First-principles data

Calculations on La3CdO (space group Pm-3m) with DFT (PBEsol) yield a mean linear thermal expansion coefficient at 300 K (full QHA, PBEsol) of 11.2 ppm/°C, a fraction of the positive expansion contribution compensated by NTE modes (mode Grüneisen parameter γ_i < 0) at 300 K, calculated with PBEsol of 0.0 % and a magnitude of the PBEsol isochoric thermal pressure coefficient γ_V at 300 K of 2.16 MPa/K.
Calculations on MgRh3SiB (space group P-62m) with DFT (PBEsol) yield a mean linear thermal expansion coefficient at 300 K (full QHA, PBEsol) of 10.6 ppm/°C and a magnitude ratio of negative to positive mode contributions to the CTE at 300 K (PBEsol) of 0.0 %.
Calculations on La3Te4 (space group I-43d) with DFT (PBEsol) yield a mean linear thermal expansion coefficient at 300 K (full QHA, PBEsol) of 16.7 ppm/°C and a magnitude ratio of negative to positive mode contributions to the CTE at 300 K (PBEsol) of 0.0 %.
Calculations on BaBi2 (space group P21/m) with DFT (PBEsol) yield a mean linear thermal expansion coefficient at 300 K (full QHA, PBEsol) of 18.6 ppm/°C, a magnitude ratio of negative to positive mode contributions to the CTE at 300 K (PBEsol) of 0.0 % and an adiabatic temperature rise per unit pressure at 300 K (PBEsol) of 13.2 K/GPa.
With DFT (PBEsol), we obtain for La3MgBi5 (space group P63/mcm) a mean linear thermal expansion coefficient at 300 K (full QHA, PBEsol) of 20.5 ppm/°C, a magnitude ratio of negative to positive mode contributions to the CTE at 300 K (PBEsol) of 0.0 % and an adiabatic temperature rise per unit pressure at 300 K (PBEsol) of 11.5 K/GPa.
As measured, LaTe (Fm-3m) has a linear thermal expansion coefficient of 18 10⁻⁶/K (293 to 573 K, X-ray). Calculations on B1 LaTe with DFT (PBEsol) yield a mean linear thermal expansion coefficient at 300 K (full QHA, PBEsol) of 11.3 ppm/°C and a magnitude ratio of negative to positive mode contributions to the CTE at 300 K (PBEsol) of 4 %.
With DFT (PBEsol), we obtain for CaPtSi3 (space group I4mm) a mean linear thermal expansion coefficient at 300 K (full QHA, PBEsol) of 11.2 ppm/°C and a magnitude ratio of negative to positive mode contributions to the CTE at 300 K (PBEsol) of 0.0 %.
With DFT (PBEsol), we obtain for La2Hg2Cd12Zn3 (space group C2/m) a mean linear thermal expansion coefficient at 300 K (full QHA, PBEsol) of 27.4 ppm/°C.
Calculations on Zr5GaSn3 (space group P63/mcm) with DFT (PBEsol) yield a mean linear thermal expansion coefficient at 300 K (full QHA, PBEsol) of 9.1 ppm/°C, a magnitude ratio of negative to positive mode contributions to the CTE at 300 K (PBEsol) of 0.0 % and a mismatch between the PBEsol mean linear thermal expansion coefficient over 300–1000 K and 8 × 10⁻⁶ K⁻¹ of 1.1 ppm/°C.
Calculations on Ni3Si7P10 (space group Pmm2) with DFT (PBEsol) yield a mean linear thermal expansion coefficient at 300 K (full QHA, PBEsol) of 3.2 ppm/°C and a magnitude ratio of negative to positive mode contributions to the CTE at 300 K (PBEsol) of 42 %.
Calculations on La3HfSb5 (space group P63/mcm) with DFT (PBEsol) yield a mean linear thermal expansion coefficient at 300 K (full QHA, PBEsol) of 13.3 ppm/°C, a magnitude ratio of negative to positive mode contributions to the CTE at 300 K (PBEsol) of 0.0 % and a mismatch between the PBEsol mean linear thermal expansion coefficient over 300–1000 K and 8 × 10⁻⁶ K⁻¹ of 4.6 ppm/°C.
With DFT (PBEsol), we obtain for CaCu4P2 (space group P42/mnm) a mean linear thermal expansion coefficient at 300 K (full QHA, PBEsol) of 17.0 ppm/°C, a magnitude ratio of negative to positive mode contributions to the CTE at 300 K (PBEsol) of 0.0 % and a bulk modulus at 0 K times the square of the mean linear thermal expansion coefficient at 300 K (PBEsol) of 28.5 J/(m³ K²).
With DFT (PBEsol), we obtain for Zr3C2 (space group C2/c) a mean linear thermal expansion coefficient at 300 K (full QHA, PBEsol) of 5.1 ppm/°C and a magnitude ratio of negative to positive mode contributions to the CTE at 300 K (PBEsol) of 0.0 %.
Calculations on rock-salt TbSe with DFT (PBEsol) yield a mean linear thermal expansion coefficient at 300 K (full QHA, PBEsol) of 13.3 ppm/°C and a magnitude ratio of negative to positive mode contributions to the CTE at 300 K (PBEsol) of 0.0 %.
With DFT (PBEsol), we obtain for Na3TbCd2Pb2 (space group Fmm2) a mean linear thermal expansion coefficient at 300 K (full QHA, PBEsol) of 28.8 ppm/°C, a fraction of the positive expansion contribution compensated by NTE modes (mode Grüneisen parameter γ_i < 0) at 300 K, calculated with PBEsol of 0.0 % and an adiabatic temperature rise per unit pressure at 300 K (PBEsol) of 13.8 K/GPa.
Calculations on Mo2OsB2 (space group Pnnm) with DFT (PBEsol) yield a mean linear thermal expansion coefficient at 300 K (full QHA, PBEsol) of 6.5 ppm/°C and a fraction of the positive expansion contribution compensated by NTE modes (mode Grüneisen parameter γ_i < 0) at 300 K, calculated with PBEsol of 0.0 %.